| Crystal | Symmetry | Case | Theory | Remark | Formation energy relative to that of off-center C on Al's site, at the 1a Al site [eV] |
|---|---|---|---|---|---|
| trigonal Pd$_{2}$Al$_{3}$ | P-3m1, no. 164 | rearranged defect that replaces one Al with C | DFT (PBEsol) | not checked against measurements | -0.64 |